Simulation summary

| Compound | Space group | Case | Theory | Ground-state partial charge on gallium from Bader analysis [e] | Shift in the QTAIM atomic charge of Ga from its value in the defect-free crystal [e] |
|---|---|---|---|---|---|
| wurtzite GaN | P63mc | Ti on Ga's site, charge +1, atom: Ga with 4 N at 1.94 to 1.99 Å, 3.2 Å from the defect | r²SCAN | 1.62 | 0.01 |